Simulation summary

Compound, Case, Method, Remark, Result
amorphous In-Ga-Zn oxide (In:Ga:Zn = 10:1:1), "O atom (bonded to 4 In; 3.93 Å from the defect) at an O vacancy with one H 3.1 Å away (charge -1; as H on metal; the missing O was bonded to 4 In; the metals nearest to the vacant site are In at 1.7 Å, In at 1.9 Å, In at 2.2 Å, In at 3.1 Å and In at 3.7 Å)", HSE06 on r2SCAN geometries, "such values missed their lab check; a learned potential made the glass; it may ionize in a larger cell; metals trap two of the electrons, and in HSE06 such forms are almost never as stable as charge +1", oxygen-17 quadrupolar coupling C_Q 1.88 MHz
amorphous In-Ga-Zn oxide (In:Ga:Zn = 2:1:3), "O atom (bonded to 1 In, 1 Ga and 1 Zn; 3.05 Å from the defect) at an O vacancy holding one H (charge +1; as H on metal; the missing O was bonded to 2 In, 1 Ga and 1 Zn; nearest metals Ga at 1.7 Å, In at 2.2 Å, In at 2.5 Å, Zn at 2.5 Å and Ga at 3.2 Å)", r²SCAN, such values missed their lab check; a learned potential made the glass, oxygen-17 quadrupolar coupling C_Q 4.22 MHz; quadrupole asymmetry parameter η 0.41
amorphous In-Ga-Zn oxide (In:Ga:Zn = 1:1:2), "O atom (bonded to 2 In and 2 Zn; 3.96 Å from the defect) at interstitial H (charge -1; as H on metal; nearest metals Zn at 1.6 Å, In at 1.9 Å, Ga at 2.5 Å, Ga at 3.0 Å and Ga at 3.4 Å)", LAK on r2SCAN geometries, such values missed their lab check; a learned potential made the glass; usually not the lowest form at this charge; includes a lasting rearrangement of the glass, oxygen-17 quadrupolar coupling C_Q -2.20 MHz
amorphous InGaZnO4 cooled from the melt at 3 K/ps, "O atom (bonded to 2 In and 2 Ga; to 2 In and 1 Ga without the defect; 3.20 Å from the defect) at an O vacancy (charge 0; the missing O was bonded to 2 In and 2 Zn; nearest metals In at 1.9 Å, In at 1.9 Å, Zn at 2.2 Å, Zn at 2.3 Å and Ga at 3.4 Å)", HSE06 on r2SCAN geometries, "such values missed their lab check; a learned potential made the glass; the sign means little, as η is near 1", oxygen-17 quadrupolar coupling C_Q 3.12 MHz
amorphous Ga-Zn oxide (Ga:Zn = 1:1), "O atom (bonded to 2 Ga and 1 Zn at 1.81 to 1.93 Å), defect-free, quenched sample 7", HSE06 on r2SCAN geometries, such values missed their lab check; a learned potential made the glass, oxygen-17 quadrupolar coupling C_Q 5.31 MHz
a-GaZnO (Ga:Zn = 5:1), "O atom (bonded to 3 Ga; 2.65 Å from the defect) at interstitial H (charge -1; as H on metal; nearest metals Ga at 1.6 Å, Ga at 2.3 Å, Ga at 2.6 Å, Ga at 3.0 Å and Ga at 3.2 Å)", r²SCAN, such values missed their lab check; a learned potential made the glass; usually not the lowest form at this charge, oxygen-17 quadrupolar coupling C_Q 5.82 MHz; quadrupole asymmetry parameter η 0.49
a-InGaO (In:Ga = 1:2), "O atom (bonded to 2 Ga at 1.81 to 1.86 Å), defect-free quenched configuration #8", r²SCAN, such values missed their lab check; a learned potential made the glass, oxygen-17 quadrupolar coupling C_Q 4.38 MHz; quadrupole asymmetry parameter η 0.72
a-InZnO (In:Zn = 5:1), "O atom (bonded to 3 In and 1 Zn at 1.98 to 2.32 Å), defect-free quenched configuration #5", r²SCAN, such values missed their lab check; a learned potential made the glass, oxygen-17 quadrupolar coupling C_Q 1.86 MHz; quadrupole asymmetry parameter η 0.32
a-In–Ga–Zn–O with cation ratio In:Ga:Zn = 5:1:3, "O atom (bonded to 2 In and 2 Zn at 1.91 to 2.23 Å) (the higher in coupling of 2 such), defect-free quenched configuration #5", r²SCAN, such values missed their lab check; a learned potential made the glass, oxygen-17 quadrupolar coupling C_Q 1.02 MHz; quadrupole asymmetry parameter η 0.87
amorphous In-Ga oxide (In:Ga = 1:5), "O atom (bonded to 1 In and 2 Ga; 3.99 Å from the defect) at an O vacancy holding one H (charge -1; as H on metal; the missing O was bonded to 1 In and 2 Ga; nearest metals Ga at 1.8 Å, In at 2.1 Å, Ga at 2.1 Å, Ga at 3.4 Å and Ga at 3.6 Å)", HSE06 on r2SCAN geometries, "such values missed their lab check; a learned potential made the glass; metals trap two of the electrons, and in HSE06 such forms are almost never as stable as charge +1", oxygen-17 quadrupolar coupling C_Q 5.57 MHz
amorphous In-Ga oxide (In:Ga = 2:1), "O atom (bonded to 2 In and 1 Ga; 3.54 Å from the defect) at an O vacancy (charge +2; the missing O was bonded to 1 In and 2 Ga; nearest metals Ga at 2.1 Å, In at 2.2 Å, Ga at 2.6 Å, Ga at 2.8 Å and In at 3.6 Å)", r²SCAN, "such values missed their lab check; a learned potential made the glass; includes a lasting rearrangement of the glass; the sign means little, as η is near 1", oxygen-17 quadrupolar coupling C_Q -5.08 MHz; quadrupole asymmetry parameter η 0.98
non-crystalline In2O3, "O atom (bonded to 4 In; 3.38 Å from the defect) at interstitial H (charge -1; as a hydroxyl; nearest metals In at 2.5 Å, In at 2.6 Å, In at 2.8 Å, In at 2.8 Å and In at 3.0 Å)", r²SCAN, "such values missed their lab check; a learned potential made the glass; it may ionize in a larger cell; metals trap two of the electrons, and in HSE06 such forms are almost never as stable as charge +1; includes a lasting rearrangement of the glass; the sign means little, as η is near 1", oxygen-17 quadrupolar coupling C_Q 1.58 MHz; quadrupole asymmetry parameter η 0.91
a-In–Ga–Zn–O with cation ratio In:Ga:Zn = 1:4:1, "O atom (bonded to 3 In and 1 Ga; 2.69 Å from the defect) at an O vacancy holding one H (charge +1; as H on metal; the missing O was bonded to 2 Ga; nearest metals Ga at 1.8 Å, Ga at 2.4 Å, Zn at 2.7 Å, Ga at 2.9 Å and Zn at 3.0 Å)", LAK on r2SCAN geometries, such values missed their lab check; a learned potential made the glass, oxygen-17 quadrupolar coupling C_Q 2.27 MHz
a-InZnO (In:Zn = 1:5), "O atom (bonded to 4 Zn at 1.95 to 2.01 Å), defect-free quenched configuration #4", HSE06 on r2SCAN geometries, such values missed their lab check; a learned potential made the glass, oxygen-17 quadrupolar coupling C_Q -1.25 MHz
amorphous Ga-Zn oxide (Ga:Zn = 1:5), "O atom (bonded to 1 Ga and 3 Zn; 3.65 Å from the defect) at interstitial H (charge +1; as a hydroxyl; nearest metals Zn at 2.5 Å, Zn at 2.6 Å, Zn at 2.6 Å, Zn at 2.7 Å and Zn at 2.7 Å)", HSE06 on r2SCAN geometries, such values missed their lab check; a learned potential made the glass; includes a lasting rearrangement of the glass, oxygen-17 quadrupolar coupling C_Q 3.20 MHz
a-InZnO (In:Zn = 1:2), "O atom (bonded to 2 In and 2 Zn; 2.69 Å from the defect) at an O vacancy with two H 4.1 and 4.2 Å away (charge 0; as two H on metals; the missing O was bonded to 4 In; the metals nearest to the vacant site are In at 2.3 Å, In at 2.6 Å, In at 2.6 Å, In at 2.8 Å and Zn at 3.0 Å)", LAK on r2SCAN geometries, such values missed their lab check; a learned potential made the glass, oxygen-17 quadrupolar coupling C_Q 3.29 MHz
a-In–Ga–Zn–O with cation ratio In:Ga:Zn = 2:3:1, "O atom (bonded to 2 In and 1 Ga at 1.84 to 2.25 Å), defect-free quenched configuration #6", HSE06 on r2SCAN geometries, such values missed their lab check; a learned potential made the glass, oxygen-17 quadrupolar coupling C_Q 4.68 MHz
a-InZnO (In:Zn = 2:1), "O atom (bonded to 3 In; to 3 In and 1 Zn without the defect; 2.77 Å from the defect) at an O vacancy holding one H (charge +1; as H on metal; the missing O was bonded to 3 In; nearest metals In at 2.0 Å, In at 2.3 Å, In at 2.4 Å, In at 3.1 Å and In at 3.2 Å)", LAK on r2SCAN geometries, such values missed their lab check; a learned potential made the glass; the structure isn't a minimum in HSE06, oxygen-17 quadrupolar coupling C_Q 4.23 MHz
amorphous In-Ga oxide (In:Ga = 3:1), "O atom (bonded to 3 In at 2.12 to 2.21 Å), defect-free, quenched sample 8", r²SCAN, "such values missed their lab check; a learned potential made the glass; the sign means little, as η is near 1", oxygen-17 quadrupolar coupling C_Q 1.98 MHz; quadrupole asymmetry parameter η 0.93
amorphous In-Zn oxide (In:Zn = 1:1), "O atom (bonded to 3 In; 3.60 Å from the defect) at interstitial H (charge -1; as H on metal; nearest metals In at 1.8 Å, Zn at 2.6 Å, In at 3.1 Å, Zn at 3.1 Å and Zn at 3.1 Å)", HSE06 on r2SCAN geometries, such values missed their lab check; a learned potential made the glass; usually not the lowest form at this charge, oxygen-17 quadrupolar coupling C_Q 6.64 MHz
a-In–Ga–Zn–O with cation ratio In:Ga:Zn = 2:1:2, "O atom (bonded to 1 In and 2 Ga; 3.82 Å from the defect) at interstitial H (charge +1; as a hydroxyl; nearest metals Ga at 2.5 Å, Ga at 2.5 Å, Zn at 2.6 Å, In at 2.7 Å and In at 2.7 Å)", HSE06 on r2SCAN geometries, such values missed their lab check; a learned potential made the glass; includes a lasting rearrangement of the glass, oxygen-17 quadrupolar coupling C_Q 5.53 MHz
amorphous In-Ga-Zn oxide (In:Ga:Zn = 1:3:2), "O atom (bonded to 2 Ga and 1 Zn; 2.78 Å from the defect) at an O vacancy with one H 3.6 Å away (charge -1; as H on metal; the missing O was bonded to 1 Ga and 3 Zn; the metals nearest to the vacant site are Zn at 1.2 Å, Ga at 1.6 Å, Zn at 2.4 Å, Ga at 3.0 Å and Ga at 3.5 Å)", r²SCAN, "such values missed their lab check; a learned potential made the glass; metals trap two of the electrons, and in HSE06 such forms are almost never as stable as charge +1", oxygen-17 quadrupolar coupling C_Q 4.96 MHz; quadrupole asymmetry parameter η 0.73
a-In–Ga–Zn–O with cation ratio In:Ga:Zn = 1:3:6, "O atom (neighbours Ga at 1.82 Å (which has 4 O), Zn at 1.92 Å (4 O), In at 2.15 Å (5 O); 2.73 Å from the defect) at an O vacancy with one H 2.3 Å away (charge -1; as H on metal; the missing O was bonded to 1 Ga and 3 Zn; the metals nearest to the vacant site are Ga at 1.5 Å, Zn at 1.7 Å, Zn at 1.7 Å, Zn at 2.6 Å and In at 3.4 Å)", LAK on r2SCAN geometries, "such values missed their lab check; a learned potential made the glass; metals trap two of the electrons, and in HSE06 such forms are almost never as stable as charge +1", oxygen-17 quadrupolar coupling C_Q 4.07 MHz; quadrupole asymmetry parameter η 0.23
amorphous Ga-Zn oxide (Ga:Zn = 2:1), "O atom (bonded to 2 Ga and 1 Zn; 3.77 Å from the defect) at an O vacancy holding one H (charge -1; as H on metal; the missing O was bonded to 2 Ga and 1 Zn; nearest metals Ga at 1.6 Å, Zn at 1.8 Å, Ga at 3.1 Å, Zn at 3.4 Å and Ga at 3.5 Å)", HSE06 on r2SCAN geometries, such values missed their lab check; a learned potential made the glass; metals trap two of the electrons, oxygen-17 quadrupolar coupling C_Q 5.59 MHz